First-principles data

When Cu (Fm-3m) (uniaxial tension along [111] superimposed on a constant hydrostatic pressure of 4 GPa, other stress components relaxed, stress and strain relative to the hydrostatic state) is calculated with DFT (r2SCAN) (remark: past the first instability in r2SCAN), the lowest phonon frequency (over a small supercell's wavevectors without the translations, negative if imaginary, at 12.5% tensile strain) is 1.55 THz, the lowest phonon frequency (over a small supercell's wavevectors without the translations, negative if imaginary, at 15% tensile strain) is 0.54 THz and the lowest phonon frequency (over a small supercell's wavevectors without the translations, negative if imaginary, at 18.8% tensile strain) is -1.51 THz.